With PBEsol on HSE06 geometries, we obtain for N on O's site next to Sc on Zr's site in monoclinic ZrO2 (P21/c) (charge +1, spin 1/2, on the O site with 3 Zr at a mean 2.09 Å, about C1 symmetry) an integrated spin density summed over all N sites of 0.71 electrons, an integrated spin density summed over all O sites of 0.26 electrons, an integrated spin density summed over all Sc sites of 0.00 electrons and an integrated spin density summed over all Zr sites of 0.03 electrons.